Simulation summary

| Formula | Symmetry | Theory | Magnetic moment [μB/atom] |
|---|---|---|---|
| Co₄PtSi₅ | P4/m | r²SCAN | 0.25 |